First-principles data

When Yb2O2Se (space group P-3m1) (at 3 GPa) is calculated with PET-OMat-S (machine-learned potential), the elastic stiffness constant C44 is 83.56 GPa, the ν_VRH is 0.282, the vL (polycrystal) is 4.872 km/s, the aggregate shear-wave velocity VS is 2.683 km/s and the elastic Debye temperature θD is 352.3 K.
When CrNi2Al3 (space group P4/mmm) (-1% biaxial strain in the (001) plane) is calculated with BEEF-vdW (remark: not the ground state), the theoretical VBM–CBM gap is 0.00 eV.
We ran r2SCAN on TaWMo4CoIr (space group Pmm2, no. 25) and found that its density is 13.59 g/cm3, its ⟨dNN⟩ is 2.533 Å, its unit-cell parameter a is 4.929 Å, its lattice parameter b is 4.946 Å, its cell length c is 5.012 Å and its ⟨dNN⟩ (Co site, 12-fold coordination) is 2.769 Å.
When CaZn (space group Cmcm, no. 63) is calculated with r2SCAN, the D(E) averaged from about 0.4 eV below to about 0.4 eV above EF is 0.723 states/eV per atom.
When Pt2CuAl (space group P4/mmm, no. 123) is calculated with r2SCAN, the theoretical VBM–CBM gap is 0.00 eV.
We ran r2SCAN on MgCePd2P2 (space group P-3m1, no. 164) (remark: doubtful) and found that its cell length c is 7.025 Å.
When Ti2V3Cu (space group R-3m, no. 166) is calculated with HSE06, the theoretical VBM–CBM gap is 0.00 eV.
We ran HSE06 on CsTiSe2 (space group C2/c) (-2% biaxial strain in the (100) plane) and found that its unit-cell parameter a is 8.050 Å, its lattice parameter b is 12.78 Å, its cell length c is 5.964 Å, its density is 3.944 g/cm3, its ⟨dNN⟩ is 2.778 Å and its minimum distance from Cs to its nearest neighbors is 3.773 Å.